1. eriochalcite (H<sub>4</sub>CuO<sub>2</sub>Cl<sub>2</sub>): PBEsol+D3(BJ) largest on-site spin moment 0.598 Bohr magnetons